Computed values

DFT-r2SCAN predicts that a neutral V vacancy (7-fold site) in V2Se3 in C2/m (30-atom cell) (remark: doubtful) has a near-Fermi-level density of states (DOS, window half-width ≈ 0.4 eV) of 0.412 states/eV per atom, a spin polarization ratio near the Fermi energy of -3.51 %, a total spin moment per cell of 0.472 μ_B and a max. atomic spin moment ms of 1.203 μ_B. DFT-HSE06 gives a substitutional Cr impurity at the Si site (Cr(Si)) in C54 TiSi2 (substitution level 1/24) a near-Fermi-level density of states (DOS, window half-width ≈ 0.4 eV) of 0.313 states/eV per atom. DFT-r2SCAN predicts that a substitutional Cl impurity at the N site (Cl(N)) (site 3 of 3) in Ti4Nb2CN5 in C2/m (substitution level 1/15) has a near-Fermi-level density of states (DOS, window half-width ≈ 0.4 eV) of 0.403 states/eV per atom. DFT-PBEsol predicts that MgAuO2 in Cmmm has a near-Fermi-level density of states (DOS, window half-width ≈ 0.4 eV) of 0.249 states/eV per atom, a shear modulus (VRH average) of 55.78 GPa, a VRH-averaged elastic modulus E of 148.6 GPa, a Poisson's ratio νH in the Hill approximation of 0.332, a polycrystalline longitudinal sound velocity of 5.015 km/s and a speed of sound (shear waves, polycrystal) of 2.514 km/s. vdW-DF-cx predicts that a substitutional Si impurity at the Ga site (Si(Ga)) (4-fold site) in Ba2Au4ZnGa3 in C222 (substitution level 1/9) has a near-Fermi-level density of states (DOS, window half-width ≈ 0.4 eV) of 0.487 states/eV per atom. DFT-r2SCAN gives a neutral Ag vacancy defect (Vac(Ag)) (next to 7 Ag and 3 Sb) in BaAg3Sb2 in P-1 (24 atoms per supercell) a near-Fermi-level density of states (DOS, window half-width ≈ 0.4 eV) of 0.214 states/eV per atom. HISS predicts that a substitutional Au impurity at the Ti site (Au(Ti)) (site 2 of 2) in D024 TiPd3 in P63/mmc (substitution level 1/12) has a near-Fermi-level density of states (DOS, window half-width ≈ 0.4 eV) of 0.163 states/eV per atom. DFT-r2SCAN gives a neutral Cu vacancy defect (Vac(Cu)) in Pd2CuSn in P4/mmm (32 atoms per supercell) a near-Fermi-level density of states (DOS, window half-width ≈ 0.4 eV) of 0.362 states/eV per atom. r2SCAN+D3(BJ) predicts that a substitutional Lu impurity at the Au site (Lu(Au)) in A15 V3Au (substitution level 1/8) has a near-Fermi-level density of states (DOS, window half-width ≈ 0.4 eV) of 1.268 states/eV per atom. DFT-PBEsol predicts that a substitutional Co impurity at the Ni site (Co(Ni)) (next to 3 Al, 1 Cu, 3 Ni and 4 Ti) in Ti2Ni3CuAl2 in P3m1 (substitution level 1/12) has a near-Fermi-level density of states (DOS, window half-width ≈ 0.4 eV) of 0.616 states/eV per atom. DFT-r2SCAN gives LaZr4Se8 in R-3m a near-Fermi-level density of states (DOS, window half-width ≈ 0.4 eV) of 0.421 states/eV per atom. GAM predicts that Pt substituting for Rh in NbRhSi in Pnma (1 in 8) has a near-Fermi-level density of states (DOS, window half-width ≈ 0.4 eV) of 0.435 states/eV per atom.